DFT results

formula & system & method & remark & mean bond distance of the stretching bonds [Å] \\
\hline
(101) surface of α-cristobalite SiO2 with 4.9 Q³ silanols/nm² & band of the C-C stretch of CH bonded to two C and Ir (mixed with the scissor of CH2 bonded to two C; bend of CH bonded to two C and Ir; one mode per cell) at the reacting site after the step O-H* + Ir(MeCp)(chd) → O-Ir(chd)* + MeCpH (chd = 1,3-cyclohexadiene), cell area 1.6 nm² & rev-vdW-DF2 & the product may have lower forms & 1.428 \\